At the HSE06 level, YTi2Rh3 (P4/mmm, #123) (remark: doubtful: it includes the strain energy of another functional's geometry) shows a formation energy of -1.0 eV/atom.
According to SevenNet-0 (machine-learned potential), LaAgO (P4/nmm, #129) has a formation energy of -2.0 eV/atom.
At the PET-OMAD-S (machine-learned potential) level, Mg2NaAlTe4 (I-42m) shows a formation energy of -0.7 eV/atom.
According to BLYP, Mg2AuZn3 (R-3m, #166) has a formation energy of -0.3 eV/atom.
At the HSE06 level, GeSi7C8 (R3m) (remark: doubtful: it includes the strain energy of another functional's geometry) shows a formation energy of -0.2 eV/atom.
At the HSE06 level, Li2Pb2PSb (R3m, #160) (remark: doubtful: it includes the strain energy of another functional's geometry) shows a formation energy of -0.2 eV/atom.
At the OFR2 level, AgNiP (F-43m, #216) shows a formation energy of 0.1 eV/atom.
According to vdW-DF2, MgZn5S2Te4 (P3m1, #156) has a formation energy of -0.7 eV/atom.
At the r2SCAN level, ordered Mg0.75Hg0.25Se (Pm-3m, #221) shows a formation energy of -1.1 eV/atom.
At the HSE06 level, InGa3P3As (R3m) shows a formation energy of -0.4 eV/atom.
According to SCAN+rVV10, Zr2RuCo3 (R-3m, #166) (remark: doubtful: the cells may be in different spin or electronic states, so their differences needn't come from the stated change) has a formation energy of -0.3 eV/atom.
At the MACE-MPA-0 (machine-learned potential) level, ordered Mg0.5Zn0.5Lu (P4/mmm, #123) shows a formation energy of -0.2 eV/atom.
At the PBEsol level, SrMgInZn (R3m, #160) shows a formation energy of -0.2 eV/atom.
According to r2SCAN, Hf2SnS4Se2 (Cm, #8) (remark: doubtful: it includes the strain energy of another functional's geometry) has a formation energy of -1.3 eV/atom.
At the SevenNet-l3i5 (machine-learned potential) level, Pb3S2Se (Cmcm, #63) (remark: doubtful: it relaxed to a cell whose proportions differ from the given one's by over 8%) shows a formation energy of -0.5 eV/atom.
According to SevenNet-0 (machine-learned potential), RbNaZn2P2 (P-3m1, #164) has a formation energy of -0.4 eV/atom.